According to r²SCAN, hexagonal ordered PdRuGe<sub>0.5</sub>Si<sub>0.5</sub> (P-6m2) has a calculated electronic band gap of 0.00 eV. At the r²SCAN level, rhombohedral ordered Sc<sub>0.6</sub>In<sub>0.4</sub>N (R-3m) shows a formation energy from the elements of -1.26 eV per atom.